| crystal | space group | case | experiment | theory | remark | result |
|---|---|---|---|---|---|---|
| rock-salt lead telluride(001) slab | Fm-3m | 19.7 Å thin film | PbTe (Fm-3m): electron affinity = 4.6 eV | GGA-PBE | - | E_vac − E_CBM 3.64 eV |
| orthorhombic MoWSi4 | Cmmm | - | - | GGA-PBEsol | - | bulk modulus B_0 226 GPa |
| monoclinic Ge4Si(001) slab | C2/m | slab thickness 16.5 Å, H-passivated | - | LDA | - | ionization energy 4.64 eV |
| trigonal Si2CGe | P3m1 | B substitutional on C (site 2 of 2), dopant: B, 25% | - | GGA-PBE | - | mean density of states in a window of roughly ±0.4 eV centred on E_F 0.165 states/eV per atom |
| willemite-II silicon nitride | I-43d | - | - | r²SCAN | - | lattice parameter a 6.442 angstrom |
| RuAl2N3 | Pmmn | (010) surface, 6.2 Å film | - | GGA-PBE | - | E_vac − E_F 3.91 eV |
| orthorhombic iron ditelluride(001) slab | - | 5.8 Å thin film | - | GGA-PBEsol | doubtful | average distance from each atom to its closest neighbor 2.416 angstrom; film thickness t from the outermost nuclear positions 3.873 angstrom; minimum nearest-neighbour distance 2.374 angstrom |
| orthorhombic HfTa2Ge6 | C222 | - | - | SevenNet-l3i5 (machine-learned potential) | - | lowest zone-centre optic mode frequency (negative when imaginary) 96.15 cm⁻¹ |